bilayer of MoSiGeN4 (N-Si-N-Mo-N-Ge-N from the bottom) on WSi2N4 sliding from AbBcBbA BaAcAaB to AbBcBbA CbBaBbC stacking, sites lettered from the bottom, anions in capitals, strained to a common lattice; DFT-LDA (remark: not checked against measurements); peak interlayer shear stress (out of AbBcBbA BaAcAaB stacking): 1279 MPa
SiHCl3(ads) → SiHCl2(ads) + Cl(ads) on Si-terminated C54-TiSi2(111), Cl-precovered at 10.3 nm⁻², 1.36 nm² cell; r2SCAN+rVV10//rev-vdW-DF2 (remark: the same calculation in rev-vdW-DF2 missed its lab check on clean surfaces' barriers; the layer has a lower arrangement that the search missed; the surface itself rearranges; counts from the reactant's rearranged layer; the top may be too high, as its layer is in a higher form than the reactant's; may include a further rebuilding of the surface); energy of the activated complex relative to the reactant in the gas phase: 2.14 eV